First-principles data

[r2SCAN with HSE06 band edges] LiAsF₆ (space group R-3, no. 148), H interstitial defect (Hᵢ): emission FWHM at 300 K for hole capture in charge state 0 = 0.98 eV
[r2SCAN with HSE06 band edges] ordered ZnSe₀.₅S₀.₅ (space group R3m, no. 160), substitutional Mn on the Zn site (Mn_{Zn}), site 3a: 0 0 0: unpaired-spin count for q = 0 = 5
[r2SCAN+rVV10 with HSE06 band edges] ordered CdTe₀.₂S₀.₈ (space group I-4m2, no. 119), Te-on-Cd antisite defect (Te_{Cd}), site 2a: 0 0 0 (remark: further charges may be stable): full width at half maximum of the emission band at 300 K for electron capture at charge +1 = 0.39 eV
[r2SCAN+rVV10 with HSE06 band edges] K₃BAs₂ (space group C2/c, no. 15), substitutional Fe on the K site (Fe_{K}), 8f site at (0.2, 0.45, 0.98), most favorable growth conditions for the defect: formation energy E_f of the defect with charge +2 for a Fermi level at the top of the valence band = 2.98 eV, formation energy E_f of the defect with charge +1 for a Fermi level at the top of the valence band = 2.68 eV, formation energy E_f of the defect with charge 0 for a Fermi level at the top of the valence band = 3.09 eV, formation energy E_f of the defect with charge -1 for a Fermi level at the top of the valence band = 4.90 eV
[r²SCAN] Cu₃O₂ (space group R-3m, no. 166), (11-20) face, terminated by a half-occupied layer of Cu over CuO₂: perpendicular relaxation of the outermost copper atoms away from the slab's central plane = -1.51 Å
[r²SCAN] LaCr₂Al₂₀ (space group Fd-3m, no. 227), (110) face, terminated by 5 Al over 2 Al and, on the other side, terminated by LaCrAl₅ over 5 Al: average surface energy = 1.19 J m-2, azimuthally averaged mean surface stress (tensile > 0) = 1.5 N/m
[r2SCAN with HSE06 band edges] 4M-YSeF, substitutional Cl on the Se site (Cl_{Se}), 2e site at (0.16, 0.25, 0.99), most favorable growth conditions for the defect (remark: further charges may be stable): formation energy E_f of the defect with charge +1 for a Fermi level at the top of the valence band = -1.86 eV
[r2SCAN with HSE06 band edges] ordered Hg₀.₅Zn₀.₅S (space group P-4m2, no. 115), vacancy on the Hg sublattice (V_{Hg}), at the defect's most favorable μ limit (remark: further charges may be stable): formation energy E_f of the defect with charge +2 for a Fermi level at the top of the valence band = 0.96 eV, formation energy E_f of the defect with charge 0 for a Fermi level at the top of the valence band = 1.84 eV, formation energy E_f of the defect with charge -2 for a Fermi level at the top of the valence band = 3.03 eV
[r²SCAN] Rh2MoO6 (space group P42/mnm), (110) surface, ending in 3 O over Rh4Mo2O6: perpendicular relaxation of the outermost oxygen atoms away from the slab's central plane = -0.01 Å
[HSE06] double perovskite Ba₂YSbO₆, Y-on-Ba antisite defect (Y_{Ba}): (+1/−1) level relative to the valence band maximum = 4.21 eV, (+1/−1) level's depth below the conduction band minimum = 1.51 eV, (−1/−3) level relative to the valence band maximum = 4.52 eV, (−1/−3) level's depth below the conduction band minimum = 1.21 eV
[r²SCAN] PrRh₃C (space group Pm-3m, no. 221), (111) face, terminated by a half-occupied layer of C over PrRh₃: mean of the two principal surface stresses (tension positive) = 2.3 N/m
[r²SCAN] TiTa3Nb (space group C2/m), (010) surface, ending in TiTa3Nb over TiTa3Nb: mean of the two principal surface stresses (tension positive) = 2.1 N/m